1. dried amorphous SiO2, with strained, exposed Si and 1.4 free OH per nm², Si atom (bonded to H and 3 N) of intact adsorbed SiH(NMe2)3, coverage 0.69 per nm²: r²SCAN+rVV10 (remark: one small patch, and a learned potential made the glass; the surface is metastable, as it has a lower form; at best metastable, as a reacted form is lower) length of the Si–H bond 1.46 Å, minimum bond distance r_min(Si–N) 1.69 Å, maximum Si–N bond length 1.86 Å, vertical position with respect to the top non-H surface atom prior to adsorption 0.6 Å
2. TiN(111), with a full layer of O in the places of the next N, and H on one O in three, Si atom (in SiH3; bonded to 3 H, and to O of the surface) of the adsorbed product of the step O-H* + SiH3(NiPr2) → O-SiH3* + HNiPr2, coverage 1.08 per nm²: r²SCAN+rVV10 (remark: an idealized termination; the product may have lower forms) length of the Si–H bond 1.48 Å, silicon–oxygen bond distance to the surface 1.68 Å, vertical position with respect to the top non-H surface atom prior to adsorption 1.7 Å
3. Si0.5Ge0.5(100), with OH on each dimer's Si and H on its Ge, on alternate sides of the row, Si atom (in SiH3; bonded to 3 H, and to Si of the surface) of reacted Si2H6 (split into SiH3 (on Si) and H4OSi (with OH from the slab, with no bond to the surface)), coverage 0.82 per nm²: r²SCAN+rVV10 (remark: one random arrangement of the alloy; other products may be lower) length of the Si–H bond 1.49 Å, bond distance r(Si–Si) to the surface 2.33 Å, vertical position with respect to the top non-H surface atom prior to adsorption 0.6 Å
4. pristine rhodium (111) substrate, Si atom (in SiH; bonded to H, and to 3 Rh of the surface) of reacted SiH2 (split into SiH (on Rh) and H (on Rh)), adsorption density 1.01 nm⁻²: r²SCAN+rVV10 (remark: other products may be lower) length of the Si–H bond 1.49 Å, shortest Si–Rh bond length to the surface 2.28 Å, d_max(Si–Rh) to the surface 2.29 Å, vertical position with respect to the top non-H surface atom prior to adsorption 1.7 Å